DFT results

Q: What does r²SCAN+U give for NaCePuCl$_{6}$ (P4$_{2}$nm, no. 102)?
A: The magnitude of m$_{s}$(Ce) with SOC is 1.21 μB, the magnitude of m$_{s}$(Pu) with SOC is 5.15 μB and the net spin magnetic moment including spin–orbit interaction is 6.85 μB per formula unit.